Crystal & Space group & System & Method & Remark & Density of states within about 0.2 eV of the Fermi level [states/eV per atom] \\
\hline
Pt2SSe2Te & Cm & (010) surface, 7.6 Å film & PBE & - & 0.548 \\
ZnCuNi2 & No. 225 & - & PBEsol & doubtful & 0.320 \\
NbW & Cmmm & (010) surface, 9.1 Å film & PBE & - & 0.888 \\
TlSe(10-10) slab & No. 194 & 17.9 Å film & PBE & - & 0.484 \\
AlB2-type HfB2 & P6/mmm & (11-20) surface, 6.3 Å film & LDA & - & 0.367 \\
ZrNb2CN2 & I4/mmm & (001) surface, 13.3 Å film & PBE & - & 0.372 \\
TiZrSi2(100) slab & No. 31 & 7.5 Å film & LDA & - & 0.620 \\
ScVSi4 & - & (110) film, about 8 Å thick (on the ordered crystal's own axes) & PBE & - & 0.658 \\
Al6In(100) slab & No. 12 & 9.4 Å film & PBE+D2 & - & 0.511 \\
Cr3B4(100) slab & No. 71 & 7.2 Å film & PBEsol & doubtful & 0.757 \\
GaMoAs(100) slab & No. 107 & 8.2 Å film & r2SCAN & - & 0.561 \\
CuAu-type NiPt(110) slab & - & 5.7 Å film & PBEsol & - & 2.320 \\
Cu4AgNi(010) slab & No. 8 & 7.4 Å film & PBE & - & 0.435 \\
WC-type NbN(11-20) slab & No. 187 & 5.9 Å film & revPBE & - & 0.640 \\
CuAl2 & - & slab cut parallel to the (001) plane, about 13 Å thick ({111} on the underlying cubic axes) & optB86b-vdW & - & 0.367 \\
AuCuIn2 & P-3m1 & (10-10) surface, 7.3 Å film & AM05 & doubtful & 0.516 \\